DFT results

Within PBE, the (110) surface of rock-salt TiC (Fm-3m) (4.6 Å film) is found to have a N(E) within ~0.2 eV of EF of 0.517 states/eV per atom.